Simulation summary

Q: What does DFT (r2SCAN) give for an O atom (bonded to 2 In and 2 Zn; to 2 In and 1 Zn without the defect; 3.12 Å from the defect) at interstitial H (charge -1; as H on metal; nearest metals Zn at 1.6 Å, Zn at 2.2 Å, Zn at 2.7 Å, In at 2.8 Å and Zn at 3.0 Å) in indium zinc oxide (amorphous, 2 In per 1 Zn) (remark: not checked against measurements; a learned potential made the glass; usually not the lowest form at this charge; includes a lasting rearrangement of the glass; without the cell's charged background, about 0.2 eV higher per unit of positive charge; with the core hole its sign may differ)?
A: The initial-state O 1s binding-energy shift (relative to its element's mean in the defect-free film) is 0.10 eV and the initial-state O 1s binding-energy shift (relative to the same atom without the defect) is 0.08 eV.

Task: estimate the DFT (r2SCAN) result for an O atom (bonded to 3 Ga; 3.12 Å from the defect) at interstitial H (charge -1; as a hydroxyl; nearest metals Ga at 2.4 Å, Ga at 2.5 Å, Zn at 2.8 Å, Ga at 2.9 Å and Ga at 3.0 Å) in gallium zinc oxide (amorphous, 5 Ga per 1 Zn) (remark: not checked against measurements; a learned potential made the glass; metals trap two of the electrons; includes a lasting rearrangement of the glass; without the cell's charged background, about 0.2 eV higher per unit of positive charge; with the core hole its sign may differ).
Answer: initial-state O 1s binding-energy shift (relative to its element's mean in the defect-free film) -0.24 eV and initial-state O 1s binding-energy shift (relative to the same atom without the defect) -0.60 eV

Q: What does DFT (r2SCAN) give for an O atom (bonded to 2 In and 1 Ga; 3.12 Å from the defect) at an O vacancy (charge +2; the missing O was bonded to 2 In and 1 Ga; nearest metals Ga at 1.8 Å, In at 2.0 Å, In at 2.5 Å, In at 3.4 Å and Zn at 3.5 Å) in amorphous In-Ga-Zn-O (In:Ga:Zn = 3:1:1) (remark: not checked against measurements; a learned potential made the glass; includes a lasting rearrangement of the glass; without the cell's charged background, about 0.2 eV higher per unit of positive charge; with the core hole its sign may differ)?
A: The initial-state O 1s binding-energy shift (relative to its element's mean in the defect-free film) is 0.15 eV and the initial-state O 1s binding-energy shift (relative to the same atom without the defect) is 0.07 eV.

Task: estimate the DFT (r2SCAN) result for an O atom (bonded to 1 Ga and 2 Zn; 2.83 Å from the defect) at an O vacancy holding one H (charge -1; as H on metal; the missing O was bonded to 2 In, 1 Ga and 1 Zn; nearest metals Ga at 1.6 Å, In at 2.1 Å, In at 2.2 Å, Zn at 2.9 Å and Zn at 3.0 Å) in amorphous In-Ga-Zn-O (In:Ga:Zn = 3:2:1) (remark: not checked against measurements; a learned potential made the glass; it may ionize in a larger cell; metals trap two of the electrons, and in HSE06 such forms are almost never as stable as charge +1; without the cell's charged background, about 0.2 eV higher per unit of positive charge; with the core hole its sign may differ).
Answer: initial-state O 1s binding-energy shift (relative to its element's mean in the defect-free film) -0.24 eV and initial-state O 1s binding-energy shift (relative to the same atom without the defect) -0.01 eV

Task: estimate the DFT (r2SCAN) result for an O atom (bonded to 3 Ga; 3.62 Å from the defect) at an O vacancy (charge 0; the missing O was bonded to 3 Ga; nearest metals Ga at 1.4 Å, Ga at 1.7 Å, Ga at 2.3 Å, Ga at 3.3 Å and Ga at 3.4 Å) in amorphous Ga2O3 (remark: not checked against measurements; a learned potential made the glass; includes a lasting rearrangement of the glass; with the core hole its sign may differ).
Answer: initial-state O 1s binding-energy shift (relative to its element's mean in the defect-free film) 0.13 eV and initial-state O 1s binding-energy shift (relative to the same atom without the defect) 0.12 eV

Task: estimate the DFT (r2SCAN) result for an O atom (bonded to 4 Zn; 3.64 Å from the defect) at an O vacancy holding one H (charge -1; as H on metal; the missing O was bonded to 1 In, 1 Ga and 2 Zn; nearest metals In at 1.6 Å, Ga at 1.6 Å, Zn at 2.5 Å, Ga at 2.9 Å and Zn at 2.9 Å) in amorphous In-Ga-Zn oxide (In:Ga:Zn = 1:1:2) (remark: not checked against measurements; a learned potential made the glass; metals trap two of the electrons, and in HSE06 such forms are almost never as stable as charge +1; without the cell's charged background, about 0.2 eV higher per unit of positive charge; with the core hole its sign may differ).
Answer: initial-state O 1s binding-energy shift (relative to its element's mean in the defect-free film) 0.35 eV and initial-state O 1s binding-energy shift (relative to the same atom without the defect) 0.06 eV

Q: What does DFT (r2SCAN) give for an O atom (bonded to 1 In and 2 Ga; 3.06 Å from the defect) at an O vacancy holding two H (charge +2; as one H on metal and a hydroxyl; the missing O was bonded to 2 Ga and 1 Zn; nearest metals Ga at 1.6 Å, Zn at 2.7 Å, Ga at 2.8 Å, Ga at 2.8 Å and Ga at 3.1 Å) in amorphous In-Ga-Zn-O (In:Ga:Zn = 1:2:1) (remark: not checked against measurements; a learned potential made the glass; without the cell's charged background, about 0.2 eV higher per unit of positive charge; with the core hole its sign may differ)?
A: The initial-state O 1s binding-energy shift (relative to its element's mean in the defect-free film) is 0.01 eV and the initial-state O 1s binding-energy shift (relative to the same atom without the defect) is 0.24 eV.

Q: What does DFT (r2SCAN) give for an O atom (bonded to 2 In and 1 Ga; 3.44 Å from the defect) at an O vacancy holding one H (charge -1; as H on metal; the missing O was bonded to 3 Ga; nearest metals Ga at 2.0 Å, Ga at 2.0 Å, Ga at 2.6 Å, In at 3.2 Å and Ga at 3.3 Å) in indium gallium oxide (amorphous, 1 In per 2 Ga) (remark: not checked against measurements; a learned potential made the glass; metals trap two of the electrons, and in HSE06 such forms are almost never as stable as charge +1; without the cell's charged background, about 0.2 eV higher per unit of positive charge; with the core hole its sign may differ)?
A: The initial-state O 1s binding-energy shift (relative to its element's mean in the defect-free film) is -0.74 eV and the initial-state O 1s binding-energy shift (relative to the same atom without the defect) is -0.20 eV.

Q: What does DFT (r2SCAN) give for an O atom (bonded to 3 Ga; 2.80 Å from the defect) at an O vacancy with two H 4.2 and 7.2 Å away (charge +2; as one H on metal and a hydroxyl; the missing O was bonded to 3 Ga; the metals nearest to the vacant site are Ga at 1.9 Å, Ga at 2.2 Å, Ga at 2.3 Å, Ga at 3.0 Å and Ga at 3.0 Å) in amorphous In-Ga oxide (In:Ga = 1:5) (remark: not checked against measurements; a learned potential made the glass; without the cell's charged background, about 0.2 eV higher per unit of positive charge; with the core hole its sign may differ)?
A: The initial-state O 1s binding-energy shift (relative to its element's mean in the defect-free film) is -0.17 eV and the initial-state O 1s binding-energy shift (relative to the same atom without the defect) is 0.33 eV.

Q: What does DFT (r2SCAN) give for an O atom (bonded to 4 Zn; 2.97 Å from the defect) at an O vacancy (charge 0; the missing O was bonded to 4 Zn; nearest metals Zn at 1.2 Å, Zn at 1.5 Å, Zn at 2.6 Å, Zn at 3.0 Å and Zn at 3.0 Å) in indium zinc oxide (amorphous, 1 In per 3 Zn) (remark: not checked against measurements; a learned potential made the glass; it may ionize in a larger cell; includes a lasting rearrangement of the glass; with the core hole its sign may differ)?
A: The initial-state O 1s binding-energy shift (relative to its element's mean in the defect-free film) is -0.25 eV and the initial-state O 1s binding-energy shift (relative to the same atom without the defect) is 0.20 eV.

Q: What does DFT (r2SCAN) give for an O atom (bonded to 3 In and 1 Ga; 2.54 Å from the defect) at an O vacancy holding two H (charge 0; as two H on metals; the missing O was bonded to 2 In and 1 Ga; nearest metals Ga at 1.9 Å, In at 2.0 Å, In at 2.1 Å, In at 3.4 Å and In at 3.8 Å) in indium gallium oxide (amorphous, 2 In per 1 Ga) (remark: not checked against measurements; a learned potential made the glass; the structure isn't a minimum in HSE06; includes a lasting rearrangement of the glass; with the core hole its sign may differ)?
A: The initial-state O 1s binding-energy shift (relative to its element's mean in the defect-free film) is 0.40 eV and the initial-state O 1s binding-energy shift (relative to the same atom without the defect) is 0.04 eV.

Q: What does DFT (r2SCAN) give for an O atom (bonded to 3 In and 1 Zn; 2.25 Å from the defect) at an O vacancy holding two H (charge 0; as two H on metals; the missing O was bonded to 2 In and 1 Zn; nearest metals Zn at 1.9 Å, In at 2.2 Å, In at 2.4 Å, Zn at 3.2 Å and In at 3.4 Å) in indium zinc oxide (amorphous, 5 In per 1 Zn) (remark: not checked against measurements; a learned potential made the glass; the structure isn't a minimum in HSE06; with the core hole its sign may differ)?
A: The initial-state O 1s binding-energy shift (relative to its element's mean in the defect-free film) is -0.21 eV and the initial-state O 1s binding-energy shift (relative to the same atom without the defect) is -0.05 eV.

Task: estimate the DFT (r2SCAN) result for an O atom (bonded to 1 In, 1 Ga and 1 Zn; 2.68 Å from the defect) at interstitial H (charge +1; as a hydroxyl; nearest metals Zn at 2.5 Å, Ga at 2.5 Å, Zn at 2.5 Å, In at 2.7 Å and In at 2.7 Å) in amorphous In-Ga-Zn oxide (In:Ga:Zn = 2:1:2) (remark: not checked against measurements; a learned potential made the glass; includes a lasting rearrangement of the glass; without the cell's charged background, about 0.2 eV higher per unit of positive charge; with the core hole its sign may differ).
Answer: initial-state O 1s binding-energy shift (relative to its element's mean in the defect-free film) 0.11 eV and initial-state O 1s binding-energy shift (relative to the same atom without the defect) 0.30 eV

Task: estimate the DFT (r2SCAN) result for an O atom (bonded to 3 Ga; 1.86 Å from the defect) at an O vacancy holding two H (charge +2; as one H on metal and a hydroxyl; the missing O was bonded to 1 In and 2 Ga; nearest metals Ga at 1.9 Å, In at 1.9 Å, Ga at 3.1 Å, Ga at 3.2 Å and Ga at 3.6 Å) in amorphous In-Ga-Zn oxide (In:Ga:Zn = 2:3:1) (remark: not checked against measurements; a learned potential made the glass; includes a lasting rearrangement of the glass; without the cell's charged background, about 0.2 eV higher per unit of positive charge; with the core hole its sign may differ).
Answer: initial-state O 1s binding-energy shift (relative to its element's mean in the defect-free film) 0.13 eV and initial-state O 1s binding-energy shift (relative to the same atom without the defect) -0.33 eV

Q: What does DFT (r2SCAN) give for an O atom (bonded to 2 In and 2 Zn; 3.26 Å from the defect) at an O vacancy holding one H (charge -1; as H on metal; the missing O was bonded to 1 In and 3 Zn; nearest metals Zn at 1.7 Å, Zn at 1.9 Å, Zn at 2.0 Å, In at 2.4 Å and Zn at 3.6 Å) in amorphous In-Ga-Zn-O (In:Ga:Zn = 1:1:4) (remark: not checked against measurements; a learned potential made the glass; it may ionize in a larger cell; metals trap two of the electrons, and in HSE06 such forms are almost never as stable as charge +1; includes a lasting rearrangement of the glass; without the cell's charged background, about 0.2 eV higher per unit of positive charge; with the core hole its sign may differ)?
A: The initial-state O 1s binding-energy shift (relative to its element's mean in the defect-free film) is -0.21 eV and the initial-state O 1s binding-energy shift (relative to the same atom without the defect) is -0.07 eV.

Q: What does DFT (r2SCAN) give for an O atom (bonded to 1 In, 1 Ga and 1 Zn; to 2 In, 1 Ga and 1 Zn without the defect; 2.39 Å from the defect) at an O vacancy (charge +2; the missing O was bonded to 2 In and 1 Zn; nearest metals Zn at 2.3 Å, In at 2.3 Å, In at 2.8 Å, In at 3.1 Å and In at 3.2 Å) in amorphous In-Ga-Zn-O (In:Ga:Zn = 2:1:3) (remark: not checked against measurements; a learned potential made the glass; without the cell's charged background, about 0.2 eV higher per unit of positive charge; with the core hole its sign may differ)?
A: The initial-state O 1s binding-energy shift (relative to its element's mean in the defect-free film) is 0.13 eV and the initial-state O 1s binding-energy shift (relative to the same atom without the defect) is 0.31 eV.

Task: estimate the DFT (r2SCAN) result for an O atom (neighbours Ga at 1.82 Å (which has 4 O), Ga at 1.89 Å (4 O), In at 2.18 Å (6 O); 3.84 Å from the defect) at an O vacancy holding one H (charge +1; as H on metal; the missing O was bonded to 1 In and 2 Ga; nearest metals Ga at 1.6 Å, In at 2.2 Å, Ga at 2.8 Å, In at 3.4 Å and Ga at 3.6 Å) in amorphous In-Ga oxide (In:Ga = 1:1) (remark: not checked against measurements; a learned potential made the glass; includes a lasting rearrangement of the glass; without the cell's charged background, about 0.2 eV higher per unit of positive charge; with the core hole its sign may differ).
Answer: initial-state O 1s binding-energy shift (relative to its element's mean in the defect-free film) -0.34 eV and initial-state O 1s binding-energy shift (relative to the same atom without the defect) -0.54 eV

Task: estimate the DFT (r2SCAN) result for an O atom (bonded to 2 Ga and 2 Zn; 2.67 Å from the defect) at interstitial H (charge -1; as H on metal; nearest metals Zn at 1.6 Å, Zn at 1.8 Å, Ga at 2.8 Å, Zn at 2.9 Å and Zn at 2.9 Å) in gallium zinc oxide (amorphous, 1 Ga per 1 Zn) (remark: not checked against measurements; a learned potential made the glass; usually not the lowest form at this charge; without the cell's charged background, about 0.2 eV higher per unit of positive charge; with the core hole its sign may differ).
Answer: initial-state O 1s binding-energy shift (relative to its element's mean in the defect-free film) 0.52 eV and initial-state O 1s binding-energy shift (relative to the same atom without the defect) -0.22 eV

Q: What does DFT (r2SCAN) give for an O atom (bonded to 2 In and 1 Ga; 2.82 Å from the defect) at an O vacancy holding one H (charge -1; as H on metal; the missing O was bonded to 3 Ga; nearest metals Ga at 1.7 Å, Ga at 1.7 Å, Ga at 1.7 Å, Ga at 3.5 Å and Ga at 3.7 Å) in amorphous In-Ga-Zn oxide (In:Ga:Zn = 1:4:1) (remark: not checked against measurements; a learned potential made the glass; metals trap two of the electrons, and in HSE06 such forms are almost never as stable as charge +1; without the cell's charged background, about 0.2 eV higher per unit of positive charge; with the core hole its sign may differ)?
A: The initial-state O 1s binding-energy shift (relative to its element's mean in the defect-free film) is -0.51 eV and the initial-state O 1s binding-energy shift (relative to the same atom without the defect) is -0.34 eV.

Q: What does DFT (r2SCAN) give for an O atom (of a hydroxyl; neighbours In at 2.08 Å (which has 4 O), In at 2.31 Å (5 O); H at 0.968 Å; 0.97 Å from the defect) at interstitial H (charge -1; as a hydroxyl; nearest metals In at 2.7 Å, In at 2.8 Å, In at 2.9 Å, In at 3.2 Å and In at 3.7 Å) in amorphous In2O3 (remark: not checked against measurements; a learned potential made the glass; metals trap two of the electrons, and in HSE06 such forms are almost never as stable as charge +1; without the cell's charged background, about 0.2 eV higher per unit of positive charge; with the core hole its sign may differ)?
A: The initial-state O 1s binding-energy shift (relative to its element's mean in the defect-free film) is 0.18 eV and the initial-state O 1s binding-energy shift (relative to the same atom without the defect) is 0.47 eV.

Q: What does DFT (r2SCAN) give for an O atom (bonded to 2 In and 1 Ga; 3.37 Å from the defect) at an O vacancy holding one H (charge -1; as H on metal; the missing O was bonded to 2 In and 1 Zn; nearest metals In at 1.8 Å, In at 1.9 Å, Zn at 2.2 Å, Ga at 3.3 Å and Zn at 3.5 Å) in amorphous InGaZnO4 generated with a cooling rate of 3 K/ps (remark: not checked against measurements; a learned potential made the glass; it may ionize in a larger cell; metals trap two of the electrons, and in HSE06 such forms are almost never as stable as charge +1; without the cell's charged background, about 0.2 eV higher per unit of positive charge; with the core hole its sign may differ)?
A: The initial-state O 1s binding-energy shift (relative to its element's mean in the defect-free film) is -0.08 eV and the initial-state O 1s binding-energy shift (relative to the same atom without the defect) is -0.12 eV.

Task: estimate the DFT (r2SCAN) result for an O atom (neighbours Ga at 1.85 Å (which has 4 O), Zn at 1.91 Å (5 O), Zn at 1.96 Å (4 O); 2.95 Å from the defect) at interstitial H (charge -1; as H on metal; nearest metals Ga at 1.7 Å, Zn at 1.8 Å, Ga at 2.2 Å, Zn at 3.0 Å and Ga at 3.1 Å) in gallium zinc oxide (amorphous, 2 Ga per 1 Zn) (remark: not checked against measurements; a learned potential made the glass; usually not the lowest form at this charge; without the cell's charged background, about 0.2 eV higher per unit of positive charge; with the core hole its sign may differ).
Answer: initial-state O 1s binding-energy shift (relative to its element's mean in the defect-free film) -0.61 eV and initial-state O 1s binding-energy shift (relative to the same atom without the defect) -0.44 eV

Task: estimate the DFT (r2SCAN) result for an O atom (bonded to 1 Ga and 3 Zn; 2.54 Å from the defect) at an O vacancy (charge +2; the missing O was bonded to 1 Ga and 2 Zn; nearest metals Ga at 1.8 Å, Zn at 2.1 Å, Zn at 2.5 Å, Zn at 3.2 Å and Zn at 3.6 Å) in gallium zinc oxide (amorphous, 1 Ga per 5 Zn) (remark: not checked against measurements; a learned potential made the glass; without the cell's charged background, about 0.2 eV higher per unit of positive charge; with the core hole its sign may differ).
Answer: initial-state O 1s binding-energy shift (relative to its element's mean in the defect-free film) 0.41 eV and initial-state O 1s binding-energy shift (relative to the same atom without the defect) 0.18 eV

Task: estimate the DFT (r2SCAN) result for an O atom (neighbours Zn at 1.98 Å (which has 4 O), Zn at 2.00 Å (5 O), In at 2.21 Å (6 O), In at 2.36 Å (6 O)) in indium zinc oxide (amorphous, 1 In per 2 Zn) (defect-free, quenched sample 7) (remark: not checked against measurements; a learned potential made the glass).
Answer: initial-state O 1s binding-energy shift (relative to its element's mean in the defect-free film) 0.03 eV